{"formula": "IK₂LaO₆", "sg": "No. 225", "xc": "r2SCAN", "E_above_hull [meV per atom]": 0.0, "E_coh [eV per atom]": 4.25, "ρ [g/cm^3]": 4.77, "ΔHf (incl. SOC) [eV per atom]": -1.849}
{"formula": "Cs₂GdS₄Y", "sg": "No. 164", "xc": "r2SCAN+rVV10", "conduction-band density-of-states effective mass [m_0]": 0.98, "conduction band effective density of states Nc at 300 K [cm^-3]": 2.5e+19, "spacing of the two lowest conduction bands in the spin channel of the CBM [eV]": 0.03, "hole effective mass [m_0]": 1.5, "hole DOS effective mass [m_0]": 3.4, "effective density of states in the valence band at 300 K [cm^-3]": 1.6e+20}
{"formula": "Ca2CdSb2", "sg": "Pnma", "xc": "r2SCAN+rVV10", "Cd 4d orbital occupancy per atom": 10, "cadmium 4d band centre (filled states only, valence band top at zero) [eV]": -9.30, "Sb 5s orbital occupancy per atom": 1.8, "antimony 5s band centre (filled states only, valence band top at zero) [eV]": -9.23, "Sb 5p orbital occupancy per atom": 4.8, "antimony 5p band centre (filled states only, valence band top at zero) [eV]": -2.17}
{"formula": "C₁₈H₁₆FeNO₃Re", "sg": "No. 2", "case": "57Fe Mössbauer parameters", "xc": "r2SCAN+rVV10", "chemical isomer shift of Fe relative to metallic α-iron [mm/s]": 0.41, "nuclear quadrupole splitting of Fe [mm/s]": 1.87, "electric field gradient Vzz at Fe [×10²¹ V/m²]": 11.2, "EFG asymmetry parameter η at the Fe site": 0.12}
{"formula": "Ir₆RuTi", "sg": "No. 123", "xc": "r2SCAN", "Ti 3d contribution to N(EF) in states per eV per Ti atom": 0.63, "Ru 4d contribution to N(EF) in states per eV per Ru atom": 1.61, "Ir 5d contribution to N(EF) in states per eV per Ir atom": 0.61}
{"formula": "IrO₃Sr", "sg": "No. 167", "xc": "r2SCAN", "mean atoms-in-molecules (AIM) basin volume for Sr [Å3]": 15.1, "mean atoms-in-molecules (AIM) basin volume for Ir [Å3]": 12.1, "mean atoms-in-molecules (AIM) basin volume for O [Å3]": 11.4}
{"formula": "F₇HITl", "sg": "No. 2", "xc": "r2SCAN", "V/N [Å3/atom]": 15.2}
{"formula": "NaO₆PbTi₂", "sg": "No. 15", "xc": "r2SCAN", "Pb 6s contribution to N(EF) in states per eV per Pb atom": 0.54, "Pb 6p contribution to N(EF) in states per eV per Pb atom": 0.005, "Ti 3d contribution to N(EF) in states per eV per Ti atom": 0.10, "O 2p contribution to N(EF) in states per eV per O atom": 0.13}
{"formula": "F₉Ga₂Rb₃", "sg": "No. 194", "xc": "r2SCAN", "theoretical VBM–CBM gap [eV]": 6.95}
{"formula": "C14H12N2O4Pb", "sg": "P-1", "xc": "r2SCAN+rVV10", "mean atoms-in-molecules (AIM) basin volume for N [Å3]": 15.7, "mean atoms-in-molecules (AIM) basin volume for H [Å3]": 5.6, "mean atoms-in-molecules (AIM) basin volume for Pb [Å3]": 23.1, "mean atoms-in-molecules (AIM) basin volume for C [Å3]": 9.4, "mean atoms-in-molecules (AIM) basin volume for O [Å3]": 15.9}
{"formula": "Ag₆AuF₁₂", "sg": "No. 2", "xc": "r2SCAN", "Au–F nearest-neighbor distance [Å]": 1.95, "Ag–F nearest-neighbor distance [Å]": 2.05}
{"formula": "GdLaN₂", "sg": "No. 166", "xc": "r2SCAN", "V/N [Å3/atom]": 17.0}